Calculated properties

| formula | symmetry | theory | calculated least direct gap by G0W0 with spin-orbit coupling [eV] | calculated excess of the least direct gap over the band gap by G0W0 with spin-orbit coupling [eV] |
|---|---|---|---|---|
| Fr4HgSb2 | R-3m, no. 166 | G0W0 from r2SCAN (with r2SCAN's spin-orbit coupling added) | 1.35 | 0.09 |
| Ca3AlAs3 | Pnma, no. 62 | G0W0 from r2SCAN (with r2SCAN's spin-orbit coupling added) | 1.73 | 0.00 |
| LaRhO3 | Pnma | G0W0 from r2SCAN (with r2SCAN's spin-orbit coupling added) | 1.60 | 0.00 |
| W3Se6S4 | C2, no. 5 | G0W0 from r2SCAN (with r2SCAN's spin-orbit coupling added) | 2.03 | 0.15 |
| ordered BeGa0.5Al2.5SiN5 | P21, no. 4 | G0W0 from r2SCAN (with r2SCAN's spin-orbit coupling added) | 6.67 | 0.00 |
| RhSbSe | P213, no. 198 | G0W0 from r2SCAN (with r2SCAN's spin-orbit coupling added) | 1.58 | 0.29 |
| BN (boron nitride) | P63mc, no. 186 | G0W0 from r2SCAN | 10.20 | 2.29 |
| ordered CdTe0.8Se0.2 | P3m1, no. 156 | G0W0 from r2SCAN (with r2SCAN's spin-orbit coupling added) | 1.10 | 0.00 |
| SbS2 | C2/m, no. 12 | G0W0 from r2SCAN (with r2SCAN's spin-orbit coupling added) | 2.07 | 0.37 |
| BeAl2SiN4 | Pmn21, no. 31 | G0W0 from r2SCAN | 7.27 | 0.02 |
| SiTeSe | C2/m, no. 12 | G0W0 from r2SCAN (with r2SCAN's spin-orbit coupling added) | 2.35 | 0.23 |
| Ba5Sb4 | Cmce | G0W0 from r2SCAN (with r2SCAN's spin-orbit coupling added) | 1.24 | 0.32 |
| BiVO4 (BVO) | P21/c, no. 14 | G0W0 from r2SCAN (with r2SCAN's spin-orbit coupling added) | 3.13 | 0.00 |
| Bi2ZnTiO6 (bismuth zinc titanate) | Cm, no. 8 | G0W0 from r2SCAN (with r2SCAN's spin-orbit coupling added) | 3.92 | 1.12 |
| GaAlTeSe2 | Cc | G0W0 from r2SCAN (with r2SCAN's spin-orbit coupling added) | 1.89 | 0.09 |
| Li3AlF6 (lithium hexafluoroaluminate) | R3, no. 146 | G0W0 from r2SCAN | 14.37 | 0.04 |
| ZnSc2Se4 spinel | - | G0W0 from r2SCAN (with r2SCAN's spin-orbit coupling added) | 1.40 | 0.00 |